First-principles data

slab model of the orthorhombic Pca21 Hf0.5Zr0.5O2 (001) surface (free-standing, 6 cation layers), polar axis c, Hf and Zr in alternate planes, with 1 × (3 O replaced by 2 N) on each face per 26 Å² cell, faces named by its polarization as cut; r²SCAN+rVV10 (remark: not checked against measurements; the film left that phase as it relaxed, and what it became depends on the search); excess energy per surface area (mean of both faces, relative to the crystal and free NH3 and H2O at 0 K) 5.363 J/m²; energy relative to the bulk monoclinic (P21/c) phase and free NH3 and H2O at 0 K 1514.6 meV per cation; vacuum level at the polarization's positive face minus that at its negative face 0.22 eV
slab model of the orthorhombic Pca21 HfO2 (001) surface (free-standing, 8 cation layers), polar axis c, with 2 × (O replaced by 2 F) on each face per 26 Å² cell, faces named by its polarization as cut; LDA on r²SCAN+rVV10 geometries (remark: not checked against measurements; the film left that phase as it relaxed, and what it became depends on the search); excess energy per surface area (mean of both faces, relative to the crystal and free HF and H2O at 0 K) -1.628 J/m²; energy relative to the bulk monoclinic (P21/c) phase and free HF and H2O at 0 K -284.2 meV per cation; vacuum level at the polarization's positive face minus that at its negative face 0.00 eV